Calculated properties

According to PBEsol+D3(BJ), ordered InTe$_{0.25}$S$_{0.75}$ in P2$_{1}$ (remark: doubtful: it includes the strain energy of another functional's geometry) has an energy relative to the Pm ordering of 3.225 meV per atom.
At the HSE06 level, Y$_{2}$CuAgSe$_{4}$ in C2/m (C2/m site ordering, fraction of unlike pairs = 100%) shows an energy relative to the Pm ordering of 3.193 meV per atom.
According to r2SCAN, CsTlIn$_{2}$ICl$_{3}$ in Cm has an energy relative to the Pm ordering of -5.064 meV per atom.
At the HSE06 level, ZnInGaSnN$_{4}$ in Amm2 (Cm site ordering, fraction of unlike pairs = 50%) (remark: doubtful: it includes the strain energy of another functional's geometry) shows an energy relative to the Pm ordering of 20.28 meV per atom.
According to HSE06+D3(BJ), ordered HgSe$_{0.75}$S$_{0.25}$ in Cc (remark: doubtful: it includes the strain energy of another functional's geometry) has an energy relative to the Pm ordering of -2.397 meV per atom.
At the HSE06+D3 level, In3GaTeSe2S in P1 shows an energy relative to the Pm ordering of 9.426 meV per atom.
According to r²SCAN+D3(BJ), ordered PtS$_{1.5}$Te$_{0.5}$ in P-1 has an energy relative to the Pm ordering of 0.175 meV per atom.
At the r2SCAN level, Cr$_{3}$NiP$_{4}$ in Cm (remark: doubtful: it includes the strain energy of another functional's geometry) shows an energy relative to the Pm ordering of 34.94 meV per atom.